Simulation summary

formula, case, method, remark, average bond length around Hf [Å], shortest distance from Hf to an atom in its first coordination shell [Å], longest first-neighbour distance around the hafnium atom [Å], displacement Δr of Hf relative to the host lattice site [Å], average first-shell distance around the replaced atom in the undoped lattice [Å]
"hafnium-doped Zn2SnO4 (P4122) (Hf on 6.25% of Sn sites, 7.7 × 10²⁰ Hf atoms per cm³)", "periodic array of neutral dopants, at the undoped r2SCAN lattice, site symmetry 2", r²SCAN, not checked against measurements, 2.084, 2.010, 2.161, 0.06, 2.076
Zn2SnO4 (P4122) with 25% of the Sn sites occupied by Hf (3.1×10²¹ cm⁻³), "periodic array of neutral dopants, at the undoped r2SCAN lattice, site symmetry 2", r²SCAN, not checked against measurements, 2.084, 2.006, 2.163, 0.08, 2.076